First-principles data

HISS run on Co5 Mn6 Pt1 (Immm, No. 71), (001) surface, slab thickness = 18.2 Å finished: computed electronic band gap = 0.00 eV
HSE06 run on potassium hexafluoronickelate(IV) (Fm-3m, No. 225), (110) surface, slab thickness = 8.6 Å finished: computed electronic band gap = 4.43 eV
GW (G0W0@r2SCAN) run on In1 Si1 Te3, two-dimensional crystal finished: computed electronic band gap = 2.04 eV
HSE12s run on As1 Ba3 (R-3m, No. 166), (11-20) surface, slab thickness = 9.2 Å finished: computed electronic band gap = 0.00 eV